Calculated properties

We ran harmonic transition-state theory on rev-vdW-DF2 on the reaction Ru(CO)4* → Ru(CO)3* + CO* on Ru(0001) precovered with 7.9 CO per nm² (1.02 nm² cell) (remark: this method missed its lab check on clean surfaces' barriers; only an estimate, as no saddle converged; may be too fast, as any rise to the separated fragments isn't counted) and found that its log10 of the reaction probability per collision from the gas (300 °C, if the layer doesn't block it) is 0.0. We ran harmonic transition-state theory on optB88-vdW//rev-vdW-DF2 on the elementary step NH3* → NH2* + H* on I-covered Mo(110) with 6.2 preadsorbed I atoms per nm² (1.12 nm² cell) (remark: the same calculation in rev-vdW-DF2 missed its lab check on clean surfaces' barriers; any barrier to entering the layer is left out) and found that its log10 of the reaction probability per collision from the gas (300 °C, if the layer doesn't block it) is -4.0. When the formation of C2H5* and I* from CH3CH2I* on the Ir(111) slab with EtCp preadsorbed at a surface density of 1.9 nm⁻² (1.61 nm² cell) is calculated with harmonic transition-state theory on RPBE//rev-vdW-DF2 (remark: any barrier to entering the layer is left out; further bonds break past the saddle), the log10 of the reaction probability per collision from the gas (300 °C, if the layer doesn't block it) is -7.6. When the reaction HCOOH* → HCO* + OH* on Rh(111) precovered with 1.3 hfac per nm² (1.57 nm² cell, hfac: hexafluoroacetylacetonate) is calculated with harmonic transition-state theory on r2SCAN+rVV10//rev-vdW-DF2 (remark: the same calculation in rev-vdW-DF2 missed its lab check on clean surfaces' barriers; the barrier may be too high, as the path starts above the reactants' lowest state; any barrier to entering the layer is left out; the slab's lower magnetic state isn't used), the log10 of the reaction probability per collision from the gas (300 °C, if the layer doesn't block it) is -0.1.